| Formula | Space group | System | Functional | Remark | Result |
|---|---|---|---|---|---|
| a Si dangling bond (backed by three N) with added O near the interface of Si3N4 on the polar faces of GaN | - | 1.0 Å into the amorphous Si3N4 from interface 2, the N face, (000-1), of GaN against Si3N4 | DFT-HSE06 | one site in one model; the site was built around H, so may be tight; a lower structure may be missing; the passivant also bonds to other atoms; not checked against measurements | binding energy E_b referenced to an isolated O atom, positive for a bound state, with the defect charge unchanged at 0 5.24 eV; binding energy E_b referenced to an isolated O atom, positive for a bound state, with the defect charge unchanged at -1 7.81 eV; O binding energy E_b (free-atom reference, positive if bound, E_F at the GaN CBM) 7.78 eV |
| H interstitial near the SiO2–Si(110) interface | - | host a-SiO2, depth from interface 2: 3.0 Å, bonded neighbors: 1 O at q = +1, 1 Si at q = -1 | DFT-HSE06 | one site in one model; its rebonding leaves an atom further out short of a bond; the H stays a proton, with its electrons on the stack's own atoms; its depth differs with its charge; this method missed its lab check | U_eff = E(q+1) + E(q−1) − 2E(q) at q = 0 -0.38 eV |
| Pca2₁ ZrO2 | - | lattice-matched to the polar phase's (011) plane under +1% biaxial strain, in its own preferred orientation by energy | r²SCAN+rVV10 | not checked against measurements | total energy difference with respect to the Pca2_1 ferroelectric film 0.0 meV per formula unit |
| reaction IrCp(CO)2* → Ir(CO)2* + (Cp)* on Ir(100) | - | - | r²SCAN+rVV10//rev-vdW-DF2 | the same calculation in rev-vdW-DF2 missed its lab check; it probably has a faster way to split | TS energy vs. gas-phase reactant -4.52 eV |
| Al(CH3)3 adsorbate on Ni2Al3(10-11), Al-terminated | - | - | RPBE//rev-vdW-DF2 | the same calculation in rev-vdW-DF2 missed its lab check; some starts fell apart, so it may be short-lived | E_ad (negative = bound) -0.38 eV; formation energy (reference species: Al(s), CH4(g), H2(g)) 1.73 eV |
| cubic lithium fluoride LiF | No. 225 | sheared along [110] on (001), cell otherwise free to relax | DFT-r2SCAN | this method missed its lab check | ideal shear strength (first maximum of the true stress) 10.6 GPa; theoretical shear strength normalised by the shear modulus 0.152 |
| alpha-Al2O3 | R-3c | C on O's site next to a vacancy of O, net spin 1 μB at charge +1 and 0 μB at charge 0, in a metastable form at charge +1 | HISS | such values missed their lab check | reorganization energy in charge state +1, from the optimized geometry of charge state 0 1.36 eV; Huang–Rhys factor on the q = +1 potential energy surface, starting from the q = 0 structure 20; ħΩ (charge +1, +1/0 configuration coordinate) 59 meV; reorganization energy in charge state 0, from the optimized geometry of charge state +1 1.32 eV; Huang–Rhys factor on the q = 0 potential energy surface, starting from the q = +1 structure 20; ħΩ (charge 0, +1/0 configuration coordinate) 58 meV |
| gallium arsenide GaAs | - | (As_Ga + Ga_As) complex, charge 0, atom: As with 1 Ga at 2.49 Å and 3 As at 2.49 Å, part of the defect | HSE06 ΔSCF on r²SCAN geometries | such values missed their lab check; one k-point can split like atoms by about 0.3 eV | As 3d core-level shift relative to the perfect crystal 1.43 eV |
| H at the Σ5 symmetric tilt grain boundary on the (310) plane with [001] tilt axis in fcc Au | - | area per solute atom of 0.54 nm² | DFT-r2SCAN | not checked against measurements | ΔE_seg,FS from interstitial bulk Au, minimum-energy site on either fracture surface, negative if bound -0.92 eV |
| zinc-blende CdS | F-43m | vanadium (V, which isn't a vacancy) on Cd's site | r²SCAN with HSE06 band edges | a charge may not be stable; this method missed its lab check on levels | E_ZPL (electron capture, initial charge +2) 1.92 eV; d_FC (electron capture, initial charge state +2) 0.40 eV; average phonon energy for electron capture in charge state +2 37 meV; lower limit of the Huang-Rhys parameter for electron capture at q = +2 10.9; classical NMP barrier (e⁻ capture, initial charge state +2) 1.44 eV; PL FWHM (300 K, electron capture, initial charge +2) 0.36 eV |
| amorphous indium-zinc oxide (1:5 In:Zn) | - | Zn atom (bonded to 4 O; 2.46 Å from the defect) at interstitial H (charge -1; as a hydroxyl; nearest metals Zn at 2.5 Å, Zn at 2.5 Å, Zn at 2.5 Å, Zn at 2.6 Å and Zn at 3.1 Å) | LAK on r²SCAN geometries | such values missed their lab check; a learned potential made the glass; it may ionize in a larger cell; metals trap two of the electrons, and in HSE06 such forms are almost never as stable as charge +1 | ⁶⁷Zn NQCC (C_Q) 14.2 MHz |
| Ga dangling bond back-bonded to three N atoms near the interface of SiO2 on the polar faces of Al0.25Ga0.75N | - | 0.6 Å into the Al0.25Ga0.75N from interface 1, the metal face, (0001), of Al0.25Ga0.75N against SiO2, total charge 0, reaction: Ga-F + H2O → Ga-OH + HF | HISS | one path at one site in one model; the climb out of an intermediate well exceeds this barrier; more than one step, with one saddle converged; not checked against measurements | activation energy for the reverse reaction, E_a,r 0.06 eV |